Simulation summary

According to HSE06@PBE, the (110) facet of CsKSnCl₆ [F4̄3m] (3.7 Å thin film) has an IP of 8.12 eV.
At the r²SCAN level, the (001) facet of W₄Mo₃ [I4/mmm] (11.0 Å thin film) (remark: doubtful) shows an electronic DOS in a window of about ±0.2 eV centered on the Fermi energy of 0.844 states/eV per atom.
According to GGA-PBEsol, the (112̄0) facet of Ca₂SbCl [P3m1] (11.4 Å thin film) has a mean nearest-neighbour (NN) spacing of 2.820 Å, a film thickness (nucleus to nucleus) of 9.527 Å and a smallest interatomic separation of 2.677 Å.
According to GGA-PBE, the (112̄0) facet of HgZnSSe [R3m] (6.1 Å thin film) has an IP of 5.66 eV.